Calculations on IrO6Y2 (No. 14) with r²SCAN yield a net magnetic moment of 0.00 μB per atom.
With r²SCAN, we obtain for FeTe2Zr6 (No. 189) a net magnetic moment of 0.15 μB per atom.
With r2SCAN+rVV10, we obtain for Nb5Se8 (No. 12) a net magnetic moment of 0.00 μB per atom.
Calculations on FeO6SrTe (No. 5) with r²SCAN yield a net magnetic moment of 0.00 μB per atom.
Calculations on CoO6OsSr2 (No. 2) with r2SCAN+U yield a net magnetic moment of 0.00 μB per atom.
With r2SCAN+rVV10, we obtain for STeV (No. 166) a net magnetic moment of 0.00 μB per atom.
Calculations on AgAuCe (No. 187) with r²SCAN yield a net magnetic moment of 0.46 μB per atom.
With r2SCAN+rVV10, we obtain for OTeV (No. 59) a net magnetic moment of 0.50 μB per atom.